Calculations on Ba₆Sn₂NS in Fm3̄m with r²SCAN+rVV10 yield a minimum Ba–N interatomic distance of 2.70 Å, a minimum Ba–S interatomic distance of 3.03 Å and a minimum Ba–Sn interatomic distance of 4.06 Å.
Calculations on C14 ZrFe2 in P63/mmc with r²SCAN yield a smallest iron–iron separation d_min of 2.51 Å and a minimum Zr–Fe interatomic distance of 2.93 Å.
With r²SCAN, we obtain for Ti₃Rh₂Si₃ in Cmcm a smallest silicon–silicon separation d_min of 2.31 Å, a minimum Rh–Si interatomic distance of 2.32 Å and a minimum Ti–Si interatomic distance of 2.59 Å.
Calculations on Rb₃Cd₂NiCl₉ in P3̄m1 with r²SCAN+U+rVV10 yield a minimum Ni–Cl interatomic distance of 2.41 Å, a minimum Cd–Cl interatomic distance of 2.58 Å and a minimum Rb–Cl interatomic distance of 3.57 Å.
Calculations on Li₃Ag₂Ge₃ in Pn3̄m with r²SCAN yield a minimum Li–Ag interatomic distance of 2.76 Å, a minimum Li–Ge interatomic distance of 2.76 Å and a smallest lithium–lithium separation d_min of 2.76 Å.
Calculations on LaMg₂Rh in Cmcm with r²SCAN yield a minimum La–Rh interatomic distance of 2.59 Å and a minimum Mg–Rh interatomic distance of 2.77 Å.
With r²SCAN+rVV10, we obtain for K₂InPuCl₆ in P2₁/c a minimum Pu–Cl interatomic distance of 2.71 Å, a minimum In–Cl interatomic distance of 3.08 Å and a minimum K–Cl interatomic distance of 3.10 Å.
Calculations on Ti₅Rh₂In₄ in Pbam with r²SCAN yield a minimum Ti–Rh interatomic distance of 2.55 Å, a minimum Rh–In interatomic distance of 2.82 Å and a smallest titanium–titanium separation d_min of 2.88 Å.